Calculated properties

CrWP2Br2 [P-6m2], on the lattice of WMoP2Br2
functional: rev-vdW-DF2
density of electronic states g(E) within roughly 0.2 eV on either side of the Fermi level: 1.022 states/eV per atom
spin polarisation in the vicinity of the Fermi level: 19.07 %
highest spin moment of any atom: 2.140 μB

WGeSi [Cmcm], -1.6% uniaxial strain along [100]
functional: WC
density of electronic states g(E) within roughly 0.2 eV on either side of the Fermi level: 0.160 states/eV per atom

AlIr2Ti [P4/mmm], on the lattice of TiCo2Al
functional: PBEsol
density of electronic states g(E) within roughly 0.2 eV on either side of the Fermi level: 0.801 states/eV per atom
average Fermi velocity: 3.183 10⁵ m/s

Sn2AgMg2 [I41/amd], +0.75% biaxial strain in the (100) plane
functional: PBE
density of electronic states g(E) within roughly 0.2 eV on either side of the Fermi level: 0.407 states/eV per atom

AuLa [Cmcm]
functional: WC
density of electronic states g(E) within roughly 0.2 eV on either side of the Fermi level: 0.720 states/eV per atom
average Fermi velocity: 4.449 10⁵ m/s

AlMn2Sb [P21]
functional: LDA
density of electronic states g(E) within roughly 0.2 eV on either side of the Fermi level: 0.588 states/eV per atom
spin polarisation in the vicinity of the Fermi level: -28.31 %
highest spin moment of any atom: 2.595 μB

SnReSTe3 [P3m1]
functional: r2SCAN+rVV10
density of electronic states g(E) within roughly 0.2 eV on either side of the Fermi level: 0.615 states/eV per atom

MoTaSSe3 [P3m1], +2% biaxial strain in the (0001) plane, other dimensions held
functional: LDA
density of electronic states g(E) within roughly 0.2 eV on either side of the Fermi level: 0.455 states/eV per atom

tungsten semicarbide [P-31m]
functional: LDA (VWN)
density of electronic states g(E) within roughly 0.2 eV on either side of the Fermi level: 0.577 states/eV per atom

MoVAs2 [P-6m2]
functional: LDA
density of electronic states g(E) within roughly 0.2 eV on either side of the Fermi level: 1.033 states/eV per atom

Nb4CN2 [I4/mmm]
functional: LDA
density of electronic states g(E) within roughly 0.2 eV on either side of the Fermi level: 0.472 states/eV per atom

Ni3PtSi4 [Pm]
functional: PBEsol
density of electronic states g(E) within roughly 0.2 eV on either side of the Fermi level: 0.267 states/eV per atom